DFT results

[PET-OMat-S (machine-learned potential)] Ti4NiGaN2 in P-6m2, -1% uniaxial strain along [1-100]: total energy per atom referenced to zero strain = 0.960 meV atom⁻¹, σ (uniaxial, tension positive) = -2.388 GPa